amorphous Ta2O5 with 4.7 OH per nm², carrying the product of O-H* + Mo(C6H6)2 → O-Mo(C6H6)(C6H6·H)*, reaction Mo(C6H6)(C6H6·H)* + H2 → MoH(C6H6)* + C6H6·H2, 1.27 nm² cell by r2SCAN+rVV10 (remark: an unconfirmed saddle; one patch of a glass that a learned potential made; the slab has a lower form) -> dTS(H–C) of the bond formed in the reaction 1.31 Å, dTS(Mo–H) of the bond formed in the reaction 1.68 Å, H-H separation in the transition state, bond broken in the reaction 1.96 Å, lower bound on the magnitude of the imaginary vibrational frequency at the transition state 53 cm^-1
disordered RuO2 layer on Ru(0001), with 3.8 OH per nm² (a model of ruthenium's native oxide), reaction O-H* + HfCp(OMe)3 → O-Hf(OMe)3* + CpH (HfCp(OMe)3 = (cyclopentadienyl)trimethoxohafnium), 1.57 nm² cell by r2SCAN+rVV10 (remark: one patch of a glass that a learned potential made) -> dTS(H–C) of the bond formed in the reaction 1.20 Å, dTS(Hf–O) of the bond formed in the reaction 1.96 Å, dTS(O–H) of the bond cleaved in the reaction 1.44 Å, lower bound on the magnitude of the imaginary vibrational frequency at the transition state 283 cm^-1
clean Cu(111), reaction C6H9* + H2O → BuCCH + OH* at a full inhibitor layer of 1-hexyne (bound by BuCCH → C6H9* + ½ H2; 6.1 per nm²), 1.48 nm² cell by r2SCAN+rVV10 -> dTS(H–C) of the bond formed in the reaction 1.25 Å, dTS(O–H) of the bond cleaved in the reaction 1.37 Å, C-Cu interatomic distance at the TS geometry (min. of 3 bonds broken in the reaction) 1.97 Å, longest carbon–copper distance in the transition state among the 3 such bonds broken in the reaction 2.12 Å, lower bound on the magnitude of the imaginary vibrational frequency at the transition state 1022 cm^-1, ZPE correction to ETS (reference: separated reactants) -0.03 eV
bare Ru(0001), reaction C4H11OSi* + H2 → SiMe3(OMe) + H* at a full inhibitor layer of methoxytrimethylsilane (bound by SiMe3(OMe) → SiC4H11O* + ½ H2; 2.5 per nm²), 1.57 nm² cell by r2SCAN+rVV10 (remark: some of the layer's molecules broke further as it was packed) -> dTS(H–C) of the bond formed in the reaction 1.52 Å, H-H separation in the transition state, bond broken in the reaction 2.28 Å, C-Ru interatomic distance at the TS geometry (min. of 3 bonds broken in the reaction) 2.29 Å, longest carbon–ruthenium distance in the transition state among the 3 such bonds broken in the reaction 3.41 Å, dTS(O–Ru) of the bond cleaved in the reaction 2.56 Å, lower bound on the magnitude of the imaginary vibrational frequency at the transition state 1066 cm^-1
amorphous WO3 with 4.1 OH per nm² (a model of tungsten's native oxide), carrying the product of O-H* + Ru(EtCp)(NC4H4) → O-Ru(EtCp)* + pyrrole, reaction Ru(EtCp)* + H2 → RuH* + EtCpH, 1.46 nm² cell by r2SCAN+rVV10 (remark: one patch of a glass that a learned potential made; the reference surface relaxed to a lower form) -> dTS(H–C) of the bond formed in the reaction 1.10 Å, dTS(Ru–H) of the bond formed in the reaction 1.57 Å, H-H separation in the transition state, bond broken in the reaction 2.77 Å, lower bound on the magnitude of the imaginary vibrational frequency at the transition state 73 cm^-1
hydroxylated m-ZrO₂(1̄11), bridging OH coverage 4.5 nm⁻², reaction O-H* + Ru(cymene)(chd) → O-Ru(chd)(cymene·H)* (Ru(cymene)(chd) = (1,3-cyclohexadiene)(p-cymene)ruthenium), 1.33 nm² cell by r2SCAN+rVV10 -> dTS(H–C) of the bond formed in the reaction 1.16 Å, dTS(Ru–O) of the bond formed in the reaction 3.39 Å, dTS(O–H) of the bond cleaved in the reaction 1.82 Å, lower bound on the magnitude of the imaginary vibrational frequency at the transition state 145 cm^-1
a-Al₂O₃ with 7.2 OH nm⁻², bearing O-Ru(C₅H₅)* from O-H* + RuCp2 → O-Ru(C₅H₅)* + CpH, reaction Ru(C5H5)* + H2 → RuH* + CpH, 1.11 nm² cell by r2SCAN+rVV10 (remark: one patch of a glass that a learned potential made; the slab has a lower form) -> dTS(H–C) of the bond formed in the reaction 1.11 Å, dTS(Ru–H) of the bond formed in the reaction 1.55 Å, H-H separation in the transition state, bond broken in the reaction 2.58 Å, lower bound on the magnitude of the imaginary vibrational frequency at the transition state 152 cm^-1
(2×1)-reconstructed Si(100) with each dimer capped by one OH and one H (OH groups all on the same side of the row), reaction O-H* + Hf(MeCp)2Me(OMe) → O-Hf(MeCp)2(OMe)* + CH4 (Hf(MeCp)2Me(OMe) = methoxo(methyl)bis(methylcyclopentadienyl)hafnium), 1.18 nm² cell by r2SCAN+rVV10 -> dTS(H–C) of the bond formed in the reaction 1.64 Å, dTS(Hf–O) of the bond formed in the reaction 2.34 Å, dTS(O–H) of the bond cleaved in the reaction 1.03 Å, dTS(Hf–C) of the bond cleaved in the reaction 2.47 Å, lower bound on the magnitude of the imaginary vibrational frequency at the transition state 80 cm^-1
bare W(110), reaction C4H7O* + H2O → C4H8O + OH* at a full inhibitor layer of butanoic acid (bound by nPrCOOH → C4H7O* + O* + ½ H2; 4.0 per nm²), 1.48 nm² cell by r2SCAN+rVV10 -> dTS(H–C) of the bond formed in the reaction 1.60 Å, dTS(O–H) of the bond cleaved in the reaction 1.13 Å, C-W interatomic distance at the TS geometry (min. of 3 bonds broken in the reaction) 2.19 Å, longest carbon–tungsten distance in the transition state among the 3 such bonds broken in the reaction 2.78 Å, O-W interatomic distance at the TS geometry (min. of 3 bonds broken in the reaction) 2.14 Å, longest oxygen–tungsten distance in the transition state among the 3 such bonds broken in the reaction 2.40 Å
methylated amorphous SiO2 (a model of SiOCH), with 2.8 Si-CH3 and 1.4 OH per nm², carrying the product of O-H* + Ru(dmpd)2 → O-Ru(dmpd)* + Hdmpd, reaction Ru(dmpd)* + H2 → RuH* + Hdmpd, 1.45 nm² cell by r2SCAN+rVV10 (remark: one patch of a glass that a learned potential made; the precursor's own reaction is doubtful; the slab may have a lower form) -> dTS(H–C) of the bond formed in the reaction 1.72 Å, dTS(Ru–H) of the bond formed in the reaction 1.61 Å, H-H separation in the transition state, bond broken in the reaction 1.56 Å, Ru-C interatomic distance at the TS geometry (min. of 5 bonds broken in the reaction) 2.05 Å, longest ruthenium–carbon distance in the transition state among the 5 such bonds broken in the reaction 2.28 Å, lower bound on the magnitude of the imaginary vibrational frequency at the transition state 514 cm^-1
amorphous InGaZnO₄ surface with an OH density of 6.9 nm⁻², reaction O-H* + Hf(MeCp)2Me(OMe) → O-Hf(MeCp)2(OMe)* + CH4 (Hf(MeCp)2Me(OMe) = methoxo(methyl)bis(methylcyclopentadienyl)hafnium), 1.16 nm² cell by r2SCAN+rVV10 (remark: one patch of a glass that a learned potential made; the slab has a lower form) -> dTS(H–C) of the bond formed in the reaction 1.50 Å, dTS(Hf–O) of the bond formed in the reaction 2.19 Å, dTS(O–H) of the bond cleaved in the reaction 1.13 Å, dTS(Hf–C) of the bond cleaved in the reaction 2.51 Å, lower bound on the magnitude of the imaginary vibrational frequency at the transition state 675 cm^-1
amorphous Si₃N₄ surface with 4.3 NH₂ nm⁻² and 4.3 NH nm⁻², reaction N-H* + CCTBA → N-Co2(CO)6(C6H10·H)* (with further changes of bonds; CCTBA = dicobalt hexacarbonyl tert-butylacetylene), 1.16 nm² cell by r2SCAN+rVV10 (remark: one patch of a glass that a learned potential made; the slab has a lower form) -> dTS(H–C) of the bond formed in the reaction 1.23 Å, dTS(Co–N) of the bond formed in the reaction 2.01 Å, dTS(N–H) of the bond cleaved in the reaction 1.58 Å, lower bound on the magnitude of the imaginary vibrational frequency at the transition state 459 cm^-1